BaSr2V2O8 (R-3m, #166); r²SCAN shifted to the HSE06 gap; refractive index at 589 nm (across c) 1.99; refractive index at 589 nm (along c) 2.02
BiRuS (P21/c, #14); r²SCAN shifted to the HSE06 gap; refractive index at 589 nm (along b) 4.86; refractive index at 589 nm (at 52° from a) 4.84; refractive index at 589 nm (at 30° from c) 5.61
Na2MnSc2S6 (C2/m, #12); r²SCAN shifted to the HSE06 gap; refractive index at 589 nm (nearly perpendicular to the ab plane) 2.65; refractive index at 589 nm (at 7° from a) 3.24; refractive index at 589 nm (along b) 3.37
Ba2AmWO6 (C2/m); r²SCAN+U shifted to the HSE06 gap; refractive index at 589 nm (along b) 1.70; refractive index at 589 nm (at 6° from c) 2.30; refractive index at 589 nm (nearly perpendicular to the bc plane) 2.35